First-principles data

Ba(OH)2·H2O [Pm, monoclinic] was studied in PET-MAD, where its MLIP-predicted thermal pressure coefficient αK_T at 300 K equals 2.16 MPa/K.